Calculated properties

reaction MoH2Cp2* → MoH2(cyclo[CCHCHCHCH])(Cp)* + H* on Mo(110) precovered with 1.1 (Cp) per nm², in-plane cell area 1.75 nm²
functional: rev-vdW-DF2
remark: this method missed its lab check on clean surfaces' barriers
energy of the transition state relative to the gas-phase reactant: -3.36 eV

reaction Ru(acac)2(CO)2* → Ru(acac)(CO)2* + acac* on Ru(0001) precovered with 5.7 NH per nm², 1.59 nm² cell, acac: acetylacetonate
functional: r2SCAN+rVV10//rev-vdW-DF2
remark: the same calculation in rev-vdW-DF2 missed its lab check on clean surfaces' barriers; any barrier to entering the layer is left out; DFT didn't follow the whole path
energy of the transition state relative to the gas-phase reactant: -2.00 eV